Simulation summary

Q: What does r2SCAN+rVV10 give for a surface Ir atom (bonded to 9 Ir, and to I and Hf of the adsorbate; 0.1 Å above the adsorbate-free surface's top heavy atom; one of 3 alike) beside intact adsorbed HfI4 on clean Ir(111) (coverage 0.98 per nm²) (remark: partly dissociated, with a bond stretched by over 18%; at best metastable, as a reacted form is lower)?
A: The shortest Ir–Ir bond length is 2.69 Å, the maximum Ir–Ir bond length is 2.77 Å, the length of the Ir-I bond to the adsorbed species is 2.80 Å and the length of the Ir-Hf bond to the adsorbed species is 3.17 Å.